Crystal & Symmetry & System & Functional & Remark & Result \\
\hline
θ-TaN & P-6m2 & H substituting for N, 12.5% H & MS1 & - & electronic DOS in a window of about ±0.4 eV centered on the Fermi energy 0.314 states/eV per atom \\
BiSbSnTe$_4$ & P2/m, #10 & atomically thin sheet, 1 layer & LAK & - & electron effective mass 0.10 m_0 \\
Ta8Nb & I4/mmm & neutral Nb-on-Ta antisite (next to 8 Ta), 27-atom cell, Nb-rich & DFT (PBEsol) & - & formation enthalpy -0.03 eV \\
BiLuO$_4$ & P2$_1$/c, #14 & - & r2SCAN meta-GGA & - & lattice constant a 7.671 Å; unit cell dimension b 5.386 Å; unit-cell parameter c 7.666 Å; volumetric mass density 9.445 g/cc; average nearest-neighbour interatomic distance 2.108 Å; conventional unit-cell parameter β 95.95 ° \\
CuNi(10$\bar{1}$1) & R$\bar{3}$m, #166 & 6.4 Å film & DFT (PBEsol) & - & net magnetization 0.26 μB per atom \\
H$_3$LiMg & R$\bar{3}$, #148 & Cd$_{Li}$, 1 in 8 & DFT (PBEsol) & - & ΔE$_{sub}$ 2.92 eV \\
As$_2$SbSn$_4$(101) & I$\bar{4}$2m, #121 & 5.2 Å film & HSE06 hybrid DFT & - & electron work function 4.51 eV \\
TiSiO$_4$ (titanium orthosilicate) & P2$_1$/c, #14 & - & HISS & - & calculated direct band gap 4.045 eV \\
AsIn$_3$P$_2$ & P6$_3$mc, #186 & - & r2SCAN meta-GGA & - & direction-averaged hole mass m$_h$ (harmonic mean) 0.143 m_0 \\
V3Ir & Fm-3m & - & vdW-DF-cx & doubtful: it includes the strain energy of another functional's geometry & formation energy per atom -0.41 eV/atom \\
O$_3$SnZr & R$\bar{3}$, #148 & Zr$_{i}$[0], 40-atom cell & r2SCAN+rVV10 & - & maximum atomic displacement in the host lattice 2.308 Å \\
NbO$_5$Ta & P2/m, #10 & Ta$_{Nb}$[0], 28-atom cell, from the pure elements & r2SCAN meta-GGA & - & formation enthalpy -0.76 eV \\
InPd$_8$Sn$_2$ & Immm, #71 & - & PET-OMat-S (machine-learned potential) & - & wavenumber of the lowest-lying optical phonon at the Brillouin zone centre (negative if imaginary) 54.52 cm⁻¹ \\
Pt$_3$S$_4$Se$_4$Sn & P3m1, #156 & Vac$_{Se}$[0] (site 2 of 4), 36-atom cell, from the pure elements & r2SCAN+D3(BJ) & - & formation enthalpy 2.03 eV \\
Al$_4$As$_3$In$_2$P$_3$ & P3m1, #156 & Ga$_{In}$ (next to 3 As and 1 P), 1 in 8 & r2SCAN meta-GGA & - & lattice constant a 4.019 Å; unit-cell parameter c 19.87 Å; average distance from the dopant site to its 4 nearest neighbors 2.419 Å; relative change in volume per atom -0.961 % \\
Ru$_6$TaTi$_5$(001) & Immm, #71 & 19.5 Å film & HSE06 hybrid DFT & doubtful: it includes the strain energy of another functional's geometry & surface energy σ 2.83 J m⁻² \\